At the DFT (LDA) level, ZrTi3N4 in Cmmm shows a formation enthalpy of -2.22 eV atom⁻¹.
At the DFT-r2SCAN level, MgCdZnTe3 in P3m1 shows a conduction-band effective mass of 0.14 m0.
According to DFT-r2SCAN, Pb3ZrTi2O9 in Pm has a computed smallest direct gap of 2.607 eV.
According to DFT-PBEsol, YSc2Al3N6 in C2/m (+2% biaxial strain in the (001) plane, other dimensions held) has an average distance from each atom to its closest neighbor of 2.073 Å, a shortest center-to-vertex distance in the Y coordination polyhedron of 2.315 Å and a first-shell Y bond distance (max.) of 2.319 Å.
According to PET-OMAD-S (machine-learned potential), Sn2GeSi in C2/m has an average volume per atom of 27.6 Å3/atom.
At the DFT-r2SCAN level, La3Ag3Si2Ge in P-6 (+0.5% biaxial strain in the (0001) plane) shows a unit-cell edge length a of 7.422 Å, a length of lattice vector c of 4.378 Å, a calculated density of 6.909 g/cm^3, an average distance from each atom to its closest neighbor of 2.921 Å, a shortest center-to-vertex distance in the Si coordination polyhedron of 2.835 Å and a first-shell Si bond distance (max.) of 3.128 Å.
According to DFT-PBEsol, VFeC in P3m1 (+0.8% uniaxial strain along [0001]) has an average volume per atom of 9.8 Å3/atom.
At the PET-MAD-S 1.6 (machine-learned potential) level, Sr3PbF8 in Cmmm shows a softest optical mode frequency at q = 0 (negative if unstable) of 63.16 cm⁻¹.